| formula | functional | remark | n-SBH [eV] | p-SBH [eV] |
|---|---|---|---|---|
| 1L-MoS2 in contact with titanium carbide (100) | r2SCAN+rVV10 with HSE06 band edges | this method failed a lab check: a barrier's change between two contacts, against spectra | 0.502 | 1.58 |